Calculated properties

Q: What does DFT-PBEsol give for Al2AuCu9 [P-3m1, No. 164]?
A: The volume is 12.3 Å³/atom.